Calculated properties

1. triclinic Hg2(H4TeO6)(H6TeO6)·2H2O [P-1]: r²SCAN+rVV10 average atomic basin volume of mercury from Bader analysis 26.5 Å^3, average atomic basin volume of hydrogen from Bader analysis 1.9 Å^3, average atomic basin volume of tellurium from Bader analysis 8.5 Å^3, average atomic basin volume of oxygen from Bader analysis 16.4 Å^3
2. triclinic C6H8Li2O10S2 [P-1]: r²SCAN+rVV10 average atomic basin volume of lithium from Bader analysis 3.1 Å^3, average atomic basin volume of hydrogen from Bader analysis 2.8 Å^3, average atomic basin volume of carbon from Bader analysis 10.0 Å^3, average atomic basin volume of oxygen from Bader analysis 16.9 Å^3, average atomic basin volume of sulfur from Bader analysis 5.0 Å^3